Calculated properties

Crystal  Space group  Functional  Result  experimental value
CaMgGeO₄ olivine  -  Boltzmann equation in r2SCAN  relative coherence contribution to the lattice thermal conductivity at 300 K (BTE, r2SCAN) 5.50 %; ratio of the largest to the smallest principal lattice thermal conductivity at 300 K calculated with r2SCAN 1.57; lowest directional κL at 300 K (r2SCAN) 5.09 W/m·K; mean phonon Γ/ω (r2SCAN, 300 K) 1.6 %; orientation-averaged phonon thermal conductivity at 300 K from r²SCAN Boltzmann transport calculations 6.82 W/m·K  -
dolomite calcium magnesium carbonate  -  Boltzmann equation in r2SCAN  relative coherence contribution to the lattice thermal conductivity at 300 K (BTE, r2SCAN) 5.02 %; ratio of maximum to minimum directional lattice thermal conductivity at 300 K from the Boltzmann transport equation with the r2SCAN functional 1.23; lowest directional κL at 300 K (r2SCAN) 6.23 W/m·K; mean ratio of phonon line width to phonon frequency at 300 K (DFT-BTE, r2SCAN) 1.79 %; orientation-averaged phonon thermal conductivity at 300 K from r²SCAN Boltzmann transport calculations 7.18 W/m·K  thermal conductivity 5.52 W/(m K) (dolomite, 298 K)
CaAlSiH  P3m1  Boltzmann equation in r2SCAN  relative coherence contribution to the lattice thermal conductivity at 300 K (BTE, r2SCAN) 1.00 %; ratio of the largest to the smallest principal lattice thermal conductivity at 300 K calculated with r2SCAN 1.41; lowest directional κL at 300 K (r2SCAN) 6.58 W/m·K; mean phonon Γ/ω (r2SCAN, 300 K) 1.1 %; orientation-averaged phonon thermal conductivity at 300 K from r²SCAN Boltzmann transport calculations 8.39 W/m·K  -
barium disilicate  Pnma  Boltzmann equation in r2SCAN  relative coherence contribution to the lattice thermal conductivity at 300 K (BTE, r2SCAN) 13.52 %; ratio of maximum to minimum directional lattice thermal conductivity at 300 K from the Boltzmann transport equation with the r2SCAN functional 1.92; smallest eigenvalue of the κL tensor at 300 K (r2SCAN-BTE) 1.54 W/m·K; mean ratio of phonon line width to phonon frequency at 300 K (DFT-BTE, r2SCAN) 2.79 %; lattice thermal conductivity (κxx + κyy + κzz)/3 at 300 K in r2SCAN 2.43 W/m·K  -
rhombohedral bismuth selenide  -  Boltzmann equation in r2SCAN+D4  relative coherence contribution to the lattice thermal conductivity at 300 K (BTE, r2SCAN) 8.00 %; orientation-averaged phonon thermal conductivity at 300 K from r²SCAN Boltzmann transport calculations 1.98 W/m·K; mean relative phonon linewidth at 300 K (dispersion-corrected r2SCAN) 3.9 %; smallest eigenvalue of the κL tensor at 300 K (r2SCAN-BTE) 0.71 W/m·K; lattice thermal conductivity anisotropy κ_max/κ_min at 300 K (dispersion-corrected r2SCAN) 3.7  thermal conductivity 2.4 W/(m K) (tetradymite, 300 K)
CdZnSe₂  P-4m2  Boltzmann equation in r2SCAN  relative coherence contribution to the lattice thermal conductivity at 300 K (BTE, r2SCAN) 1.32 %; ratio of maximum to minimum directional lattice thermal conductivity at 300 K from the Boltzmann transport equation with the r2SCAN functional 1.13; smallest eigenvalue of the κL tensor at 300 K (r2SCAN-BTE) 6.50 W/m·K; mean ratio of phonon line width to phonon frequency at 300 K (DFT-BTE, r2SCAN) 1.83 %; orientation-averaged phonon thermal conductivity at 300 K from r²SCAN Boltzmann transport calculations 7.05 W/m·K; average lattice thermal conductivity at 300 K for a grain size of 20 nm (r2SCAN) 1.96 W/m·K  -
Bi₄SeS₂  R-3m  Boltzmann equation in r2SCAN+rVV10  relative coherence contribution to the lattice thermal conductivity at 300 K (BTE, r2SCAN) 7.98 %; mean ratio of phonon line width to phonon frequency at 300 K (DFT-BTE, r2SCAN) 3.63 %  -
Mg3CdS4  P-43m  Boltzmann equation in r2SCAN  relative coherence contribution to the lattice thermal conductivity at 300 K (BTE, r2SCAN) 1.83 %; ratio of maximum to minimum directional lattice thermal conductivity at 300 K from the Boltzmann transport equation with the r2SCAN functional 1.00; smallest eigenvalue of the κL tensor at 300 K (r2SCAN-BTE) 12.69 W/m·K; mean ratio of phonon line width to phonon frequency at 300 K (DFT-BTE, r2SCAN) 0.94 %; lattice thermal conductivity (κxx + κyy + κzz)/3 at 300 K in r2SCAN 12.7 W/m·K  -